Computed values

compound & symmetry & system & method & remark & result \\
\hline
SrMg$_2$Fe$_2$Cu$_2$P$_4$ & I4mm & double counting: fixed, bands: pbesol, kelvin: 600 & PBEsol+DMFT at 600 K with a fixed double counting, paramagnetic & - & energy gap from paramagnetic DMFT 0.0 eV; mass enhancement m*/m from DFT+DMFT 1.17; DMFT-calculated electronic heat capacity coefficient per f.u. 9.3 mJ/(mol K²); largest PM-state long-lived site magnetic moment along one axis calculated with DMFT 0.15 μ_B; largest DMFT instantaneous on-site magnetic moment (z component) 1.67 μ_B \\
Cr$_3$GeTe$_3$ & P6$_3$/m & - & r2SCAN & - & formation energy per atom -0.26 eV atom⁻¹ \\
Fe$_9$Co$_3$Pt$_4$ & Pm$\bar{3}$m & - & r2SCAN & - & maximum on-site magnetic moment 3.20 μ_B; volume magnetization μ$_{0M}$ 2.01 T; unsigned degree of spin polarisation at E$_F$ 70 %; ferromagnetic stabilization energy relative to the lowest competing magnetic order 140 meV per magnetic atom \\
Mn$_2$GeSe$_5$ & Pm & - & r²SCAN+rVV10 & the magnetic order is undecided & net spin moment 0.77 μ_B/atom \\